Calculated properties

crystal & system & theory & ECN(Ta) & average length of bonds to Ta [Å] & ECN(O) & average length of bonds to O [Å] \\
\hline
Hf₀.₅Zr₀.₅O₂ + 6.25 at.% Y + 6.25 at.% Ta (cation basis), orthorhombic Pbca, antipolar & in-plane cell vectors of the polar phase's (001) plane scaled by +2% biaxial strain, own orientation of lowest energy, one special quasi-random Hf₁₄Zr₁₄Y₂Ta₂O₆₄ cell & r2SCAN+rVV10 & 6.7 & 2.062 & 3.4 & 2.150 \\